Simulation summary

A neutral Fe vacancy in Cr2FePt9 (P4/mmm) (48-atom cell, from the pure elements) was studied in SevenNet-l3i5 (machine-learned potential), where its defect formation energy equals 0.51 eV. A neutral Nb_Bi center in Ba₂BiNbO₆ (No. 87) (pure-element reservoirs, 40-atom supercell) was studied in optB86b-vdW (remark: doubtful: it includes the strain energy of another functional's geometry), where its defect formation energy equals -2.44 eV. A neutral V_N center in N₂PbTi₄Zn (No. 187) (pure-element reservoirs, 32-atom supercell) was studied in optB88-vdW (remark: doubtful: it includes the strain energy of another functional's geometry), where its defect formation energy equals 4.82 eV. Within HSE06, a neutral Cd-on-La antisite in LaPdCd (P31m) (27-atom cell, from the pure elements) (remark: doubtful: it includes the strain energy of another functional's geometry) is found to have a defect formation energy of 1.50 eV. A neutral S vacancy (site 4 of 4) in In3Ga3S8 (Imm2) (28-atom cell, from the pure elements) was studied in GGA-PBEsol, where its defect formation energy equals 1.76 eV. A neutral V_Ti center in Al₃Co₂Ti₃ (No. 189) (pure-element reservoirs, 24-atom supercell) was studied in LDA (remark: doubtful: it includes the strain energy of another functional's geometry), where its defect formation energy equals 3.65 eV. Within r²SCAN, a neutral V_B center in B₂NbO₆Sr (No. 148) (pure-element reservoirs, 30-atom supercell) is found to have a defect formation energy of -1.07 eV. A neutral V_P center (next to 2 Mo, 1 Nb and 3 Ta) in MoNbP₃Ta (No. 8) (pure-element reservoirs, 36-atom supercell) was studied in GGA-PBEsol, where its defect formation energy equals 4.21 eV.